Simulation summary

crystal & symmetry & system & theory & remark & result \\
\hline
RhF$_{2}$* + H* → RhF* + HF* step on the (110) surface of RhAl with mixed Al/Rh termination & - & - & r2SCAN+rVV10//rev-vdW-DF2 & this method puts whole depositions too far uphill & energy of reaction with all species adsorbed separately 1.47 eV \\
HfO$_{2}$ (amorphous, 6.7 surface OH per nm²) & - & Cl atom (bonded to Al; accepting an H bond from O) of intact adsorbed AlMe2Cl, coverage 0.84 per nm² & PBEsol ΔSCF on r2SCAN+rVV10 geometries & not checked against measurements; one small patch, and a learned potential made the glass & core-level Cl 2p3/2 binding-energy shift (relative to Cl bonded to Al in gaseous AlMe2Cl) -2.20 eV \\
Ti5Si3 & P63/mcm & Co on Si's site & optB86b-vdW on r2SCAN geometries & - & Co magnetic moment 0.0 μ_B \\
an isolated pair of neutral Ni and Ba atoms & - & lowest electronic state found, relative to the separate atoms & scalar-relativistic r2SCAN & not checked against measurements & E$_{int}$ at R = 1.3 Å 32.77 eV; E$_{int}$ at R = 1.4 Å 19.30 eV; E$_{int}$ at R = 1.5 Å 10.73 eV; E$_{int}$ at R = 1.6 Å 5.293 eV; E$_{int}$ at R = 1.8 Å -0.154 eV; E$_{int}$ at R = 2 Å -2.040 eV \\
the gas-phase reaction MgCp(NEt2) → MgCp + NEt2 & - & - & a collision-limit estimate on ωB97M-V//PBE0-D3(BJ) & not checked against measurements & log10 of an upper bound on the high-pressure rate constant in s⁻¹ at 200 °C -14.9; log10 of an upper bound on the high-pressure rate constant in s⁻¹ at 300 °C -9.0; log10 of an upper bound on the high-pressure rate constant in s⁻¹ at 400 °C -4.9 \\
Zr5InPb3 & P63/mcm & r2SCAN structure & LAK & - & ballistic-limit conductance per cross-sectional area, current crossing the (0001) plane 0.406 ×10¹⁵ S/m²; ballistic-limit conductance per cross-sectional area, current crossing the (10$\bar{1}$0) plane 0.221 ×10¹⁵ S/m²; ballistic-limit conductance per cross-sectional area, current crossing the (11$\bar{2}$0) plane 0.223 ×10¹⁵ S/m²; ballistic-limit conductance per cross-sectional area, current crossing the (10$\bar{1}$1) plane 0.363 ×10¹⁵ S/m² \\
CsCl-type RuAl & - & Ag$_{\mathrm{Al}}$ center & RPBE & not checked against measurements & triply degenerate eigenvalue of the elastic dipole tensor (> 0 for dilatation of the crystal) 5.8 eV \\
Ce-doped monoclinic HfO$_{2}$ (P21/c) with 12.5% of cation sites substituted & - & clamped to the polar phase's (001) plane at 0% biaxial strain, in its own lowest orientation, one quasi-random Hf28Ce4O64 cell & r2SCAN+rVV10 & - & angle between the a and c axes of the monoclinic cell (β) 98.3 deg; volume per cation 35.02 Å3; half the trace of the in-plane stress tensor (tensile positive) -1.1 GPa \\
GaN & - & Zr$_{\mathrm{Ga}}$ center, charge +1 & r2SCAN & - & distance of the zirconium atom from its nominal lattice position 0.05 Å \\
Br substituting for Se in free-standing monolayer 2H-MoSe$_{2}$ & - & - & rev-vdW-DF2 & - & q at E$_{F}$ = E$_{VBM}$ + E$_{g}$/2 1 e \\
K$_{3}$Au$_{5}$Tl & Imma & r2SCAN structure, axes a < c < b & HSE06 + Boltzmann transport with a constant mean free path & the same calculation in r2SCAN missed its lab check & ordinary R$_{H}$ at 295 K (H ∥ a, low-field limit, negative if electron-like) -24.6 ×10⁻¹⁰ m³/C; ordinary low-field Hall coefficient R$_{H}$ for B ∥ b at 295 K (negative for electrons) -12.9 ×10⁻¹⁰ m³/C; ordinary weak-field Hall coefficient at 295 K with the field along the c axis (negative for electron-like carriers) -6.99 ×10⁻¹⁰ m³/C; ordinary Hall coefficient R$_{0}$ in the weak-field limit at 295 K, averaged over directions (negative for electron-like carriers) -14.8 ×10⁻¹⁰ m³/C \\
Re on W's site in free-standing monolayer WSe2 (2H) under 2% biaxial tension & - & - & r2SCAN+rVV10 & such values missed their lab check & (+/0) charge transition level above the VBM 0.91 eV; (+/0) charge transition level below the CBM 0.54 eV; vacuum-referenced (+1/0) charge transition level -4.53 eV; (0/-) charge transition level above the VBM 1.70 eV; (0/-) charge transition level below the CBM -0.25 eV; vacuum-referenced (0/-1) charge transition level -3.74 eV \\
gas-phase reaction CHCCHO → CHCCO + H & - & - & a collision-limit estimate on ωB97M(2)//PBE0-D3(BJ) with Lindemann falloff & not checked against measurements & log10 of the upper limit to the rate constant in s⁻¹ at 300 °C in 100 Pa of N$_{2}$ -18.3 \\
amorphous InGaZnO4 & - & In atom (neighbours O at 2.05, 2.09, 2.13, 2.13 and 2.22 Å; nearest metal Zn at 2.95 Å; 2.86 Å from the defect) at interstitial H (charge 0; as H on metal; nearest metals Zn at 1.7 Å, In at 1.9 Å, Ga at 2.8 Å, Zn at 2.8 Å and In at 2.9 Å) & r2SCAN & a learned potential made the glass; the structure isn't a minimum in HSE06; this form is never the stable one in HSE06 & s-orbital spin population in the atom's PAW sphere -0.001 electrons; p spin population ρ$_{p}$ inside the atom's PAW sphere -0.001 electrons; local d spin magnetization in the PAW sphere 0.000 electrons \\
Ge–Si bond cleavage in Ge(SiH$_{3}$)(OH)$_{2}$-SiH$_{3}$ (a cluster model of SiGe) by HF$_{2}$⁻ in aqueous solution & - & 2 further explicit waters, etchant at 1 mol/L, an alternative to the lowest path found, associative path & PBE0-D3(BJ)/SMD//B3LYP-D4 & this method missed its lab check; ωB97M-V's barriers for Ge and SiGe are far above those from measured etch rates & Δ‡G at 25 °C (greatest increase from the reactants or any preceding local minimum) 129.0 kJ/mol \\
amorphous In-Ga-Zn-O (In:Ga:Zn = 1:2:1) & - & O atom (bonded to 1 In and 2 Ga; 2.99 Å from the defect) at an O vacancy (charge 0; the missing O was bonded to 3 In and 1 Ga; nearest metals In at 1.3 Å, Ga at 2.0 Å, In at 2.4 Å, In at 2.5 Å and Zn at 3.1 Å) & r2SCAN & not checked against measurements; a learned potential made the glass; with the core hole its sign may differ & initial-state O 1s core-level binding energy shift relative to the O average in the defect-free film 0.21 eV; initial-state ΔBE(O 1s) vs. the same atom without the defect -0.02 eV \\
F solute atom at the [1$\bar{1}$0]-axis Σ11 symmetric tilt CSL boundary on the (113) plane of fcc Ir & - & substituting for Ir 0.6 Å from the boundary plane, one solute atom per 0.86 nm² & r2SCAN & this method missed its lab check & segregation energy from substitutional solution in bulk iridium (negative when the solute is bound) -1.23 eV \\
amorphous In-Ga-Zn-O (In:Ga:Zn = 1:3:6) & - & O atom (bonded to 2 Ga and 1 Zn; 3.89 Å from the defect) at interstitial H (charge -1; as H on metal; nearest metals Zn at 1.7 Å, In at 1.8 Å, In at 2.7 Å, Zn at 3.3 Å and In at 3.4 Å) & LAK on r2SCAN geometries & such values missed their lab check; a learned potential made the glass; usually not the lowest form at this charge & ¹⁷O C_Q 4.90 MHz \\
Mo self-adatom on the (110) face of BCC Mo & - & ideal cut & r2SCAN & not checked against measurements & hop-rate prefactor across [001] (Vineyard, harmonic approximation) 3.1 THz; magnitude of the imaginary phonon frequency at the diffusion saddle point, across [001] 2.0 THz \\
CrB-type NbB & Cmcm & r2SCAN structure, axes c < a < b & r2SCAN+SOC & - & ballistic-limit conductance per cross-sectional area, current crossing the (111) plane 0.497 ×10¹⁵ S/m² \\
beta-Si$_{3}$N$_{4}$ & - & Al$_{\mathrm{Si}}$-V$_{\mathrm{N}}$, charge -1, spin 1/2, on the N site with 3 Si at a mean 1.73 Å, about Cs symmetry, nucleus: N with 3 Si at 1.72 to 1.75 Å, 4.55 Å from the atom with the most spin & DD-PBE0 on HSE06 geometries & - & isotropic part of the nitrogen-14 hyperfine tensor 30.2 MHz; ¹⁴N anisotropic hyperfine constant b (A∥ = a + 2b) 4.22 MHz; C$_{Q}$(¹⁴N) -2.16 MHz; local spin population from Voronoi analysis 0.085 electrons \\
bare Cu(111) & - & reaction [C4H9S]* + SiH3(NiPr2) → NiPr2* + [C4H9S]SiH3 (SiH3(NiPr2) = (diisopropylamino)silane) at a full inhibitor layer of butanethiol (bound by BuSH → C4H9S* + ½ H2; 6.1 per nm²), less one molecule per cell,, 1.48 nm² cell, gas at 10 Pa & transition-state theory on optB88-vdW//r2SCAN+rVV10 & not checked against measurements; a surface atom is drawn up, over an unknown barrier; from a constrained structure, not a true saddle; with estimated vibrations & log10 k$_{fwd}$ (k$_{fwd}$ in s⁻¹, adsorbed reactant) at 250 °C -19.4 \\
ferroelectric LiNbO$_{3}$ & - & Ge$_{\mathrm{Nb}}$ center, with the pure elements as reservoirs & rev-vdW-DF2 with HSE06 band edges & not checked against measurements & E$_{form}$ (E$_{F}$ at midgap) 5.18 eV; lowest-formation-energy charge state at midgap -1 e \\
NiAl & Pm$\bar{3}$m & surface step running in the [011] direction on the (100) facet with aluminum termination, unreconstructed, one layer high, from the vicinal (5 -1 1) surface with terraces 10.1 Å wide, third lowest-energy edge termination in PBEsol at midway chemical potentials, whose least coordinated atom is Al with 4 neighbours, with 1 more Al atom per period than the crystal and its terraces would have & PBEsol & - & relaxation-induced lowering of the step energy E$_{step}$ per repeat unit along the edge 115 meV; number of extra broken bonds per step period relative to the terraces (2.98 Å cutoff) 12; translational period parallel to the ledge 4.05 Å; ledge height 2.86 Å \\